* hydroxylated anatase TiO2(001) with 4.7 terminal OH/nm², etch step *Ti + *OH + HI(g) → *Ti-I + H2O(g) (HI turning OH into H2O), simulation cell with a 1.28 nm² cross-section parallel to the surface: r2SCAN+rVV10 (remark: the saddle covers only a later part of the step; the saddle may be that of another motion) r(Ti-I) at the TS, bond formed 4.02 Å, r(O-H) at the TS, bond formed 1.02 Å, I-H separation at the saddle point (bond broken in the reaction) 2.25 Å, O-Ti separation at the saddle point (bond broken in the reaction) 1.93 Å, minimum possible magnitude of the TS imaginary frequency 33 1/cm